First-principles data

1. CH3C(C)CHCCH3 adsorbed on the Ru (0001) facet: rev-vdW-DF2 net Bader charge on the adsorbate -0.81 e, work function change on adsorption (one adsorbate per 1.02 nm²) -0.87 eV, highest harmonic wavenumber of the adsorbate 3007 cm-1
2. (3-aminopropyl)triethoxysilane adsorbed on Mo(110), with half a layer of O in threefold hollows (2×1), not dissociated, surface concentration 0.55E14 cm-2: r2SCAN+rVV10 net Bader charge on the adsorbate 0.14 e, work function change on adsorption -0.79 eV